| formula | symmetry | case | theory | remark | ν_res, lowest resonant scattering frequency of phonons, sharp or broad, from phase shifts [THz] |
|---|---|---|---|---|---|
| beta-SiC | - | Sn atom occupying a C lattice site (Sn_C), charge +3, 3 unpaired electrons | r²SCAN + T-matrix | not checked against measurements; the defect's scattering is probably a little low; a charged defect's resonance can depend on the cell's size; leaves out scattering by the defect's spin or reorientation | 3.2 |
| α-Al2O3 | - | P atom occupying an Al lattice site (P_Al), neutral | PBEsol (partly with r²SCAN force constants) + T-matrix | not checked against measurements | 5.2 |
| Ge | - | B interstitial defect (B_i), charge +1 | r²SCAN + T-matrix | not checked against measurements | 2.7 |
| ZnTe | - | Sn atom occupying a Zn lattice site (Sn_Zn), neutral, Sn relaxed off the site, like an interstitial beside a vacancy | PBEsol (partly with r²SCAN force constants) + T-matrix | not checked against measurements | 1.3 |
| BN | F-43m | Si atom occupying a N lattice site (Si_N), charge +2, 3 unpaired electrons | r²SCAN + T-matrix | not checked against measurements; the defect's scattering is probably a little low; a charged defect's resonance can depend on the cell's size; leaves out scattering by the defect's spin or reorientation | 9.8 |
| AlN | - | Pt interstitial defect (Pt_i), neutral | HSE06 (partly with r²SCAN force constants) + T-matrix | not checked against measurements | 1.5 |
| cubic BAs | F-43m | Ni interstitial defect (Ni_i), neutral | PBEsol (partly with r²SCAN force constants) + T-matrix | not checked against measurements | 2.0 |
| zinc-blende BP | F-43m | Mo atom occupying a B lattice site (Mo_B), charge +1, 2 unpaired electrons | HSE06 (partly with r²SCAN force constants) + T-matrix | not checked against measurements; leaves out scattering by the defect's spin or reorientation; from a small supercell, whose images affect the defect strongly | 3.0 |
| bixbyite In2O3 | Ia-3 | Cu on In's site, S6-symmetric In site, neutral, 2 unpaired electrons | HSE06 (partly with r²SCAN force constants) + T-matrix | not checked against measurements; leaves out scattering by the defect's spin or reorientation | 4.7 |
| β-Si3N4 | - | O interstitial defect (O_i), neutral | PBEsol (partly with r²SCAN force constants) + T-matrix | not checked against measurements; this method makes the pure crystal's conductivity far too high | 5.3 |
| diamond (C) | - | Fe interstitial defect (Fe_i), charge +2 | HSE06 (partly with r²SCAN force constants) + T-matrix | not checked against measurements; from a small supercell, whose images affect the defect strongly | 4.7 |
| MgO | - | vanadium atom occupying a Mg lattice site, neutral, 3 unpaired electrons | r²SCAN + T-matrix | not checked against measurements; leaves out scattering by the defect's spin or reorientation | 14 |
| wurtzite GaN | P63mc | Li on Ga's site, neutral, 2 unpaired electrons | PBEsol (partly with r²SCAN force constants) + T-matrix | not checked against measurements; leaves out scattering by the defect's spin or reorientation; the change in the bonds probably reaches beyond the atoms calculated; from a small supercell, whose images affect the defect strongly; sensitive to a small gap between the defect's levels | 4.3 |
| zinc-blende AlP | F-43m | F on P's site, charge +2, F relaxed off the site | r²SCAN + T-matrix | not checked against measurements; the defect's scattering is probably a little low; a charged defect's resonance can depend on the cell's size | 6.6 |
| ZnO | - | Sb atom occupying a Zn lattice site (Sb_Zn), charge +2, 1 unpaired electron | r²SCAN + T-matrix | not checked against measurements; the defect's scattering is probably a little low; a charged defect's resonance can depend on the cell's size; leaves out scattering by the defect's spin or reorientation | 1.2 |
| Si | - | Bi at a substitutional site (Bi_Si), charge +1 | r²SCAN + T-matrix | not checked against measurements | 2.1 |
| wurtzite BeO | P63mc | P atom occupying a Be lattice site (P_Be), charge +3 | r²SCAN + T-matrix | not checked against measurements; the defect's scattering is probably a little low; a charged defect's resonance can depend on the cell's size | 7.9 |
| zinc-blende GeSi | F-43m | Sr on Si's site, ordered model, neutral, Sr relaxed off the site, like an interstitial beside a vacancy | HSE06 (partly with r²SCAN force constants) + T-matrix | not checked against measurements; rough, as its electronic state depends on the k-points; the real, disordered material conducts heat much less well; rough, as an atom is too loosely held to be harmonic | 0.90 |